DFT results

rev-vdW-DF2 predicts that the band of the O-H stretch of OH bonded to Si (one mode per cell) at the reacting site after the step O-HfBr3* + NH3 → O-HfBr2(NH2)* + HBr (earlier: HfBr4 binds at O-H and loses Br as HBr) on hydroxylated (101) face of α-cristobalite SiO2 with 4.9 OH nm⁻² present as single silanols (supercell cross-section 1.6 nm²) (remark: such values missed their lab check in r2SCAN+rVV10; the product may have lower forms) has a harmonic wavenumber of 3698 cm-1.